Computed values

Formula & Symmetry & Case & Functional & Modulus of rigidity [GPa] & Elastic modulus [GPa] \\
\hline
AuMo$_2$S$_4$Br & Pmm2 & - & r2SCAN+rVV10 & 21 & 54 \\
BaPd$_2$Si$_2$ & I4/mmm & - & r2SCAN meta-GGA & 28 & 72 \\
SrRu$_6$AlAs$_3$ & P-6m2 & - & GGA-PBE & 72 & 190 \\
MgVN2 & R-3m & - & r2SCAN meta-GGA & 167 & 404 \\
Sr$_2$Nb$_5$O$_9$ & P4/mmm & - & GGA-PBE & 98 & 249 \\
TlPbBr$_3$ & R-3 & - & r2SCAN+rVV10 & 2 & 5 \\
BaPt & P63/mmc & - & r2SCAN+rVV10 & 20 & 53 \\
Co2AlSi2 & P-3m1 & - & r2SCAN meta-GGA & 113 & 285 \\
Sc$_3$Hf$_3$CoGa$_2$ & P-62m & - & GGA-PBE & 44 & 114 \\
RuAsTe & P21/c & - & r2SCAN meta-GGA & 93 & 225 \\
K$_2$HgBr$_4$ & Fd-3m & - & r2SCAN+rVV10 & 3 & 10 \\
Tl$_2$PbO$_2$ & Pnma & - & r2SCAN+rVV10 & 15 & 39 \\
VRh & Cmmm & - & r2SCAN meta-GGA & 99.2 & 260 \\
Pa & I4/mmm & non-spin-polarized & r2SCAN meta-GGA & 47 & 121 \\
TaO(AsO$_4$) & P4/n & - & GGA-PBE & 57.3 & 132 \\
B2 TiOs & - & - & r2SCAN meta-GGA & 147 & 372 \\
Cu2SnTe3 & Imm2 & - & r2SCAN+rVV10 & 23 & 61 \\
Ca$_3$GaAs$_3$ & Pnma & - & r2SCAN+rVV10 & 34 & 84 \\
TlLaSe$_2$ & R-3m & - & r2SCAN+rVV10 & 22 & 55 \\
Cu$_2$SiSe$_3$ & Cc & - & r2SCAN+rVV10 & 32 & 83 \\
LiLaAs$_2$ & P2$_1$/m & - & r2SCAN meta-GGA & 42.5 & 104 \\
GdNi$_3$Sn$_2$ & P6/mmm & - & r2SCAN meta-GGA & 42 & 112 \\
CrAsO$_3$ & P-31c & - & r2SCAN+rVV10 & 32 & 78 \\
Sc$_2$CO & R-3m & - & r2SCAN meta-GGA & 128.1 & 308 \\
PdAu$_2$Bi$_3$ & P6$_3$mc & - & r2SCAN meta-GGA & 16 & 44 \\
La3CBr5 & C2/c & - & r2SCAN+rVV10 & 20 & 51 \\
SrCuScSe3 & Cmcm & - & r2SCAN+rVV10 & 31 & 80 \\
hexagonal Y2O2S & P-3m1 & - & r2SCAN+rVV10 & 72.3 & 183 \\
BaPbF$_4$ & R-3m & - & r2SCAN meta-GGA & 24 & 65 \\
GdZrReB$_6$ & Pmma & - & r2SCAN meta-GGA & 218 & 500 \\
Hf$_3$Ni$_2$CuAl$_3$ & P-62m & - & r2SCAN meta-GGA & 57 & 151 \\
CaPdGa$_2$ & Cmcm & - & r2SCAN meta-GGA & 29 & 77 \\